Calculated properties

ZrSnTe4 (Imma, #74)
functional: MACE-MPA-0 (machine-learned potential)
volume: 35 Å³/atom

ordered In0.8Al0.2Sb (I-4, #82)
functional: DSH
calculated max. energy gap near EF: 0.812 eV
calculated occupied-unoccupied gap: 0.812 eV